First-principles data

Within PBEsol on HSE06 geometries, a substitutional Tc impurity at the Ti site in antiferrodistortive strontium titanate (charge +1, spin 1, about C1 symmetry, nucleus: Ti with 6 O at 1.89 to 2.01 Å, 3.91 Å from the atom with the most spin) (remark: some of the distortion may be the host's own) is found to have a Voronoi spin population of the atom of 0.040 electrons.

gaseous MoMeCl4 (name: tetrachloro(methyl)molybdenum) was studied in binary-encounter-Bethe (BEB) theory on G0W0 levels//ωB97X-D3(BJ) (remark: not checked against measurements), where its peak electron-impact total ionization cross section (TICS) equals 22.1 Å² and its E(σ_max) for electron-impact ionization equals 69 eV.

The band of the rock of CH3 bonded to C (mixed with the twist of CH2 bonded to C and Ir; the 3rd highest in wavenumber of 3 such; one mode per cell) at the reacting site after the step ZnEt* → Zn* + Et* (earlier: ZnEt2 dissociates at its bond to Et) on bare Ir(111) (1.0 nm² cell) was studied in r²SCAN+rVV10 (remark: noisy force constants; the product may have lower forms), where its contribution of the assigned motion to the band equals 49 %.

Within RPBE//r²SCAN+rVV10, the reaction Hf(NMe2)3* + F* → Hf vacancy + HfF(NMe2)3(g) at a top Hf atom (originally bonded to 6 F) on a-HfF4 (surface unit cell of 1.39 nm²) (remark: not checked against measurements; a state may be metastable; one site of one small amorphous model) is found to have an etch product desorption energy of -0.61 eV.

Within r²SCAN+rVV10, the ligand transfer F* + HBr → Br* + HF, which hands Br to a top Al atom (originally bonded to 4 F and 2 O) on a-AlOF (surface unit cell of 1.39 nm²) (remark: one site of one small amorphous model; the starting site has a lower form) is found to have a product-state length of the new Br-Al bond of 2.75 Å.

An O atom (bonded to 1 Ga and 2 Zn; 3.10 Å from the defect) at an O vacancy with one H 2.3 Å away (charge -1; as H on metal; the missing O was bonded to 1 In, 1 Ga and 1 Zn; the metals nearest to the vacant site are Ga at 1.6 Å, In at 1.8 Å, Zn at 2.6 Å, Zn at 2.9 Å and Ga at 3.4 Å) in amorphous In-Ga-Zn-O (In:Ga:Zn = 2:1:1) was studied in r2SCAN meta-GGA (remark: such values missed their lab check; a learned potential made the glass; metals trap two of the electrons, and in HSE06 such forms are almost never as stable as charge +1), where its ¹⁷O C_Q equals 4.24 MHz and its asymmetry parameter of the nuclear quadrupole interaction equals 0.86.

Within r2SCAN meta-GGA, niobium (Nb) (Im-3m) (pure shear stress on the (110) plane in the [001] direction) (remark: this method missed its lab check; the structure may change to another form before the highest stress; in r2SCAN an instability sets in before the peak) is found to have an ideal shear strength (first maximum of the true stress) of 16.2 GPa and a ratio of ideal shear strength to shear modulus of 1.504.

An O atom (bonded to 3 In and 1 Zn; 3.72 Å from the defect) at an O vacancy with one H 2.1 Å away (charge -1; as H on metal; the missing O was bonded to 3 In; the metals nearest to the vacant site are In at 1.7 Å, In at 1.8 Å, In at 2.2 Å, In at 3.6 Å and In at 3.9 Å) in In-Zn-O in the amorphous phase (In:Zn at. ratio 5:1) was studied in r2SCAN meta-GGA (remark: not checked against measurements; a learned potential made the glass; the structure isn't a minimum in HSE06; metals trap two of the electrons, and in HSE06 such forms are almost never as stable as charge +1; without the cell's charged background, about 0.2 eV higher per unit of positive charge; with the core hole its sign may differ), where its initial-state ΔBE(O 1s) vs. the O mean in the defect-free film equals -0.32 eV and its initial-state O 1s core-level shift (CLS) from the same atom's binding energy in the pristine structure equals 0.20 eV.

The reaction 2 N (adatoms) → N2(g) (desorption of a group V dimer) at two adatoms in neighbouring hollows (bare N and bare N) on clean GaN(0001) with N adatoms, strained by −3.0% in its plane (not counting the cost of moving one adatom there from the 2×2 pattern, 0.99 nm² cell) was studied in HSE06-D3(BJ)//r²SCAN+rVV10 (remark: not checked against measurements; a spin crossing wasn't calculated; its electronic state is in doubt; the forward barrier counts from a state in which a bond has already changed), where its Ea (relative to an intermediate) equals 3.22 eV.

The etch step (*N)2(*NH)Si(CF3) + HF(g) → (*N)2SiF(CF3) + *NH2 (HF breaking the Si-N back bond (to *NH)) on β-Si3N4(0001) with NH2 and NH coverages of 6.0 and 6.0 nm⁻² (1.50 nm² supercell) was studied in HSE06-D3(BJ)//r²SCAN+rVV10 (remark: not checked against measurements), where its energy of adsorption before reaction (negative = favourable) equals -0.74 eV.

Within harmonic transition-state theory on optB88-vdW//rev-vdW-DF2, tmm ligand loss from Ru(tmm)(CO)2* to give Ru(CO)2* and tmm* on Ru(0001) (tmm: trimethylenemethane) (remark: the same calculation in rev-vdW-DF2 missed its lab check on barriers; a ligand is bound by another atom than usual; the saddle has no imaginary mode on a rigid slab) is found to have a log10 of the reverse rate constant in s⁻¹ at 300 °C, per site at unit coverages of 4.9.

Within r²SCAN with HSE06 band edges, an interstitial As atom in ordered Ga0.75Al0.25P (P-43m) (ordered alloy, under the most favorable growth conditions for the defect, Δμ_As = 0 eV relative to the elemental phase) (remark: a lower state may be missing; an unsure finite-size correction; not checked against measurements) is found to have an E_f(q = +5, EF = E_VBM) of 3.79 eV, an E_f(q = +4, EF = E_VBM) of 3.31 eV and an E_f(q = +3, EF = E_VBM) of 3.08 eV.

wurtzite Al0.75Sc0.25N with 2.08% Zn and 2.08% Zr on the cation sublattice (zero pressure, single Al34Sc12ZrZnN48 SQS realization, lowest switching path found with all atoms free to move independently, 48 f.u.) was studied in HSE06 on r²SCAN+rVV10 geometries, where its theoretical band gap (at the transition state) equals 4.0 eV.

In substituting for Hf near the a-HfO2/a-InGa3Zn2O8 interface (distance to interface 2 = 1.4 Å, in a-HfO2, O coordination number 6) was studied in HSE06 hybrid DFT (remark: one site in one model; involves a charge at which the stack's own anions bond to each other; not converged with the cell's size; this method missed its lab check), where its Fermi level above the amorphous InGa3Zn2O8 VBM at which charge states +1 and -1 have equal formation energy equals 1.18 eV, its trap depth below the conduction band of amorphous InGa3Zn2O8, +1/-1 transition equals 1.68 eV, its Fermi level above the amorphous HfO2 VBM at which charge states +1 and -1 have equal formation energy equals 1.11 eV and its trap depth below the conduction band of amorphous HfO2, +1/-1 transition equals 4.45 eV.

polar orthorhombic (Pca21) HfO2 with Sc on 12.5% of the cation sites and compensating vacancies on 3.12% of the O sites ((111) film at 0% biaxial strain, one quasi-random Hf28Sc4O62 cell, uniform polarization reversal with the polar and spacer layers swapping roles) was studied in HSE06 on r²SCAN+rVV10 geometries (remark: not checked against measurements; the band's highest image may be no saddle), where its ΔEsw (switching barrier) equals 56.0 meV per formula unit.

Within r2SCAN meta-GGA, an O atom (bonded to 2 In, 1 Ga and 1 Zn; 3.89 Å from the defect) at an O vacancy (charge +2; the missing O was bonded to 2 In, 1 Ga and 1 Zn; nearest metals Ga at 2.0 Å, In at 2.1 Å, Zn at 2.2 Å, In at 2.2 Å and In at 3.4 Å) in amorphous In-Ga-Zn-O (In:Ga:Zn = 3:2:1) (remark: not checked against measurements; a learned potential made the glass; without the cell's charged background, about 0.2 eV higher per unit of positive charge; with the core hole its sign may differ) is found to have an initial-state ΔBE(O 1s) vs. the O mean in the defect-free film of 0.51 eV and an initial-state O 1s core-level shift (CLS) from the same atom's binding energy in the pristine structure of 0.29 eV.

Al(N(CH3)2)2(EtCp)(a) → Al(N(CH3)2)(EtCp)(a) + N(CH3)2(a) on aluminum-terminated NiAl(100) was studied in harmonic transition-state theory on RPBE//rev-vdW-DF2 (remark: an adsorbate's ring lies on the surface, and has nearly left its metal), where its log10(k1/s⁻¹), forward step, T = 200 °C equals 5.7, its log10(k1/s⁻¹), forward step, T = 300 °C equals 7.1, its log10(k1/s⁻¹), forward step, T = 400 °C equals 8.1 and its log10 of the reverse rate constant in s⁻¹ at 300 °C, per site at unit coverages equals 3.1.

The reaction ZnEt2 → ZnEt* + Et* (dissociative adsorption) on bare Cu2O(111) (1.24 nm² surface cell) was studied in r²SCAN+rVV10 (remark: this method missed its lab check on barriers; the reference surface relaxed to a lower form), where its transition-state energy above the adsorbed reactants equals 0.49 eV, its saddle-point energy relative to the reactant asymptote equals -1.42 eV and its reverse barrier height equals 0.15 eV.

An ordered monolayer of the alkene C6H12 (Si-H* + R-CH=CH2 → Si-CH2CH2R*, R = butyl) on Si(110) surface whose outermost atoms are each bonded to one terminal H (molecules packed at 4.79 per nm², 2 to a cell) was studied in rev-vdW-DF2 (remark: this kind of calculation missed its lab check; such tilts were far too large), where its mean θ_tilt (tail axis to surface normal) equals 11 degrees.

Within ωB97M-V/SMD//B3LYP-D4, the second transition state in the aqueous cleavage of the Ge-O bond of Ge(OH)3-OSiH3 (a cluster model of SiGe's oxide) by H3PO4 (1 further explicit water, etchant at 1 mol/L, associative path; at this point: H transfer) is found to have a Wiberg bond index (WBI) for the Ge-O bond to the departing group of 0.45, an IAO net charge q(Ge) of the central atom of 1.73 e and an IAO atomic charge on the departing O atom of -0.90 e.

Within r²SCAN with HSE06 band edges, a substitutional Na impurity at the Mg site in ordered Mg0.25Zn0.75Se (P-43m) (atomically ordered alloy) (remark: a further charge may be stable; this method missed its lab check) is found to have a most positive thermodynamically stable charge state of 0.00 e and a minimum stable charge state of -1 e.

K on Al's site in wurtzite AlN (P63mc) (charge -1, spin 1/2, about Cs symmetry, nucleus: Al with 4 N at 1.87 to 1.91 Å, 1.91 Å from the atom with the most spin) was studied in r²SCAN on HSE06 geometries, where its ²⁷Al CQ equals 6.71 MHz and its Voronoi spin population of the atom equals 0.000 electrons.

Within LAK ΔSCF on r²SCAN geometries, a Zn atom (neighbours O at 1.92, 1.94, 2.01 and 2.05 Å; nearest metal Zn at 2.90 Å) in amorphous In-Ga-Zn oxide (In:Ga:Zn = 1:1:4) (defect-free, quenched sample 5) (remark: not checked against measurements; a learned potential made the glass) is found to have a Zn 2p binding energy relative to the average for zinc in the defect-free film of -0.11 eV.

Within harmonic transition-state theory on r²SCAN+rVV10//rev-vdW-DF2, CCC(a) → C2(a) + C(a) on the nickel (111) surface (remark: the same calculation in rev-vdW-DF2 missed its lab check on barriers; the surface itself rearranges) is found to have a log10(k1/s⁻¹), forward step, T = 200 °C of -3.4, a log10(k1/s⁻¹), forward step, T = 300 °C of -0.5 and a log10(k1/s⁻¹), forward step, T = 400 °C of 1.4.